r2SCAN+rVV10 gives one Pd atom on free-standing graphene with a four-atom hole (one C and its three neighbours) (where it lands) an electrons lost by Pd according to Bader charge analysis of 0.43 e and a r_min(Pd–C) of 1.91 Å.

r2SCAN+rVV10 predicts that a lone Pd atom on unsupported monolayer 1H-MoS2 with one S vacancy on the upper face, under 4% in-plane biaxial tension (initial adsorption site, atom arriving from below) has an electrons lost by Pd according to Bader charge analysis of 0.23 e, a Hirshfeld moment on Pd of 0.00 μ_B, a net magnetic moment (spin) of 0 μ_B, a r_min(Pd–S) of 2.32 Å and a r_min(Pd–Mo) of 2.68 Å.